Simulation summary

When a neutral Hf-site vacancy (V_Hf) (8-fold site) in Hf3Ru2Ta (P4/mmm) (24-atom supercell) is calculated with GGA-PBEsol, the avg. 1NN radial relaxation around the defect (+ outward, − inward) is 0.024 Å and the maximum host-atom displacement Δr_max is 0.170 Å.
When a neutral W-site vacancy (V_W) (site 2 of 2) in NbS8SnW2 (P3m1) (36-atom supercell) is calculated with r²SCAN+rVV10, the avg. 1NN radial relaxation around the defect (+ outward, − inward) is 0.089 Å and the maximum host-atom displacement Δr_max is 0.326 Å.
When a neutral Sc-site vacancy (V_Sc) (13-fold site) in Ge2Sc3 (R-3) (30-atom supercell) is calculated with r²SCAN, the avg. 1NN radial relaxation around the defect (+ outward, − inward) is -0.061 Å and the maximum host-atom displacement Δr_max is 0.557 Å.
We ran r²SCAN on a neutral Sn-on-Se antisite (next to 2 Mn, 1 Sn and 1 Zn) in MnZnSnSe4 (Imma) (28-atom cell) and found that its avg. 1NN radial relaxation around the defect (+ outward, − inward) is 0.136 Å and its maximum host-atom displacement Δr_max is 0.257 Å.
When a neutral Au antisite on the Nb site (Au_Nb) (site 2 of 3) in AuNb7 (P4/mmm) (32-atom supercell) is calculated with r²SCAN, the avg. 1NN radial relaxation around the defect (+ outward, − inward) is 0.012 Å and the maximum host-atom displacement Δr_max is 0.097 Å.
When a neutral Mg-site vacancy (V_Mg) (next to 3 Ga, 1 Mg and 12 Zn) in GaMg3Zn8 (Cm) (36-atom supercell) is calculated with GGA-PBEsol, the avg. 1NN radial relaxation around the defect (+ outward, − inward) is -0.062 Å and the maximum host-atom displacement Δr_max is 0.260 Å.
When a neutral Ge antisite on the Cu site (Ge_Cu) (5-fold site) in CaCu2GaGe (Imm2) (25-atom supercell) is calculated with r²SCAN, the avg. 1NN radial relaxation around the defect (+ outward, − inward) is 0.092 Å and the maximum host-atom displacement Δr_max is 0.174 Å.
We ran GGA-PBEsol on a neutral Al-site vacancy (V_Al) (site 1 of 3) in ordered In0.25Al0.75P0.5As0.5 (P1) (32-atom supercell) and found that its avg. 1NN radial relaxation around the defect (+ outward, − inward) is -0.570 Å and its maximum host-atom displacement Δr_max is 2.153 Å.
When a neutral Sn-site vacancy (V_Sn) in Rb2Sb2Sn (Ibam) (30-atom supercell) is calculated with r²SCAN, the avg. 1NN radial relaxation around the defect (+ outward, − inward) is -0.573 Å and the maximum host-atom displacement Δr_max is 0.972 Å.
We ran r²SCAN on a neutral Ir vacancy (site 2 of 3) in Fe13Ir3 (P4/mmm) (32-atom cell) and found that its avg. 1NN radial relaxation around the defect (+ outward, − inward) is -0.123 Å and its maximum host-atom displacement Δr_max is 0.123 Å.
When a neutral Zn-site vacancy (V_Zn) (site 4 of 4) in ordered Cd0.2Zn0.8Te (Cm) (30-atom supercell) is calculated with r²SCAN, the avg. 1NN radial relaxation around the defect (+ outward, − inward) is -0.133 Å and the maximum host-atom displacement Δr_max is 0.233 Å.
We ran GGA-PBEsol on a neutral Ba-site vacancy (V_Ba) in Ba2BiO6Sc (R-3) (30-atom supercell) and found that its avg. 1NN radial relaxation around the defect (+ outward, − inward) is 0.056 Å and its maximum host-atom displacement Δr_max is 0.192 Å.
We ran r²SCAN on a neutral Fe-site vacancy (V_Fe) in Fe3Ni (R-3m) (32-atom supercell) and found that its avg. 1NN radial relaxation around the defect (+ outward, − inward) is -0.076 Å and its maximum host-atom displacement Δr_max is 0.098 Å.
When a neutral S antisite on the Ga site (S_Ga) in GaHfS (P4/nmm) (48-atom supercell) is calculated with r²SCAN, the avg. 1NN radial relaxation around the defect (+ outward, − inward) is 0.020 Å and the maximum host-atom displacement Δr_max is 0.043 Å.
When a neutral In-site vacancy (V_In) (site 2 of 7) in ordered In0.875Ga0.125As0.75Sb0.25 (Pm) (32-atom supercell) is calculated with r²SCAN, the avg. 1NN radial relaxation around the defect (+ outward, − inward) is -0.391 Å and the maximum host-atom displacement Δr_max is 0.475 Å.
We ran r²SCAN on a neutral Ni vacancy in Co3Ni2O8 (C2/m) (26-atom cell) (remark: doubtful) and found that its avg. 1NN radial relaxation around the defect (+ outward, − inward) is 0.087 Å and its maximum host-atom displacement Δr_max is 0.142 Å.
We ran r²SCAN on a neutral Ca antisite on the Ga site (Ca_Ga) in CaGaIn6 (P4/mmm) (32-atom supercell) and found that its avg. 1NN radial relaxation around the defect (+ outward, − inward) is 0.077 Å and its maximum host-atom displacement Δr_max is 0.124 Å.
We ran r²SCAN on a neutral Pd-site vacancy (V_Pd) (next to 2 Ge and 10 Pd) in GePd8 (I4/mmm) (27-atom supercell) and found that its avg. 1NN radial relaxation around the defect (+ outward, − inward) is -0.052 Å and its maximum host-atom displacement Δr_max is 0.238 Å.
We ran r²SCAN on a neutral Cu antisite on the Sc site (Cu_Sc) in CaCu9Sc2 (C2/m) (36-atom supercell) and found that its avg. 1NN radial relaxation around the defect (+ outward, − inward) is -0.044 Å and its maximum host-atom displacement Δr_max is 0.189 Å.
When a neutral Zn-site vacancy (V_Zn) (site 2 of 3) in Be3CdS7Zn3 (R3m) (42-atom supercell) is calculated with r²SCAN, the avg. 1NN radial relaxation around the defect (+ outward, − inward) is -0.081 Å and the maximum host-atom displacement Δr_max is 0.132 Å.
When a neutral Se-site vacancy (v_Se) (3-fold site) in PdS2Se4V2 (C2/m) (27-atom supercell) is calculated with rVV10, the avg. 1NN radial relaxation around the defect (+ outward, − inward) is 0.099 Å and the maximum host-atom displacement Δr_max is 0.227 Å.
We ran r²SCAN on a neutral F-site vacancy (V_F) in F6OsRb2 (P-3m1) (27-atom supercell) and found that its avg. 1NN radial relaxation around the defect (+ outward, − inward) is -0.091 Å and its maximum host-atom displacement Δr_max is 0.362 Å.
When a neutral Sb-site vacancy (V_Sb) in BrLa5Sb3 (P6_3/mcm) (36-atom supercell) is calculated with r²SCAN, the avg. 1NN radial relaxation around the defect (+ outward, − inward) is 0.046 Å and the maximum host-atom displacement Δr_max is 0.127 Å.
We ran HSE on a neutral C-site vacancy (V_C) in C4LaN8RbSi (I-4) (30-atom supercell) and found that its avg. 1NN radial relaxation around the defect (+ outward, − inward) is -0.605 Å and its maximum host-atom displacement Δr_max is 1.151 Å.
We ran r²SCAN on a neutral Cu antisite on the Au site (Cu_Au) (next to 2 Cu and 6 Sn) in Au2CuSn3 (P312) (36-atom supercell) and found that its avg. 1NN radial relaxation around the defect (+ outward, − inward) is -0.094 Å and its maximum host-atom displacement Δr_max is 0.106 Å.
We ran r²SCAN on a neutral Cu-on-Fe antisite in Hf3Fe2Cu (P4/mmm) (24-atom cell) and found that its avg. 1NN radial relaxation around the defect (+ outward, − inward) is 0.027 Å and its maximum host-atom displacement Δr_max is 0.061 Å.
When a neutral Pd antisite on the In site (Pd_In) in Cu2InPd (P4/mmm) (32-atom supercell) is calculated with r²SCAN, the avg. 1NN radial relaxation around the defect (+ outward, − inward) is -0.040 Å and the maximum host-atom displacement Δr_max is 0.071 Å.
When a neutral Al vacancy in Pt3NiCuAl3 (R3) (32-atom cell) is calculated with r²SCAN, the avg. 1NN radial relaxation around the defect (+ outward, − inward) is -0.039 Å and the maximum host-atom displacement Δr_max is 0.160 Å.
We ran r²SCAN on a neutral La antisite on the Mg site (La_Mg) in La2MgY (P4mm) (32-atom supercell) and found that its avg. 1NN radial relaxation around the defect (+ outward, − inward) is 0.043 Å and its maximum host-atom displacement Δr_max is 0.227 Å.
We ran r²SCAN on a neutral Co-on-Al antisite (site 1 of 7) in CoAl3 (P-1) (32-atom cell) (remark: doubtful: a label or description may not fit the structure that was computed) and found that its avg. 1NN radial relaxation around the defect (+ outward, − inward) is 0.039 Å.
When a neutral Cd antisite on the Hg site (Cd_Hg) in ordered Cd0.25Hg0.25Zn0.5Te (Amm2) (32-atom supercell) is calculated with r²SCAN, the avg. 1NN radial relaxation around the defect (+ outward, − inward) is -0.008 Å and the maximum host-atom displacement Δr_max is 0.008 Å.
When a neutral Pb antisite on the Sn site (Pb_Sn) (site 3 of 3) in Pb4S5Se2Sn3 (Cm) (42-atom supercell) is calculated with r²SCAN, the avg. 1NN radial relaxation around the defect (+ outward, − inward) is 0.051 Å and the maximum host-atom displacement Δr_max is 0.060 Å.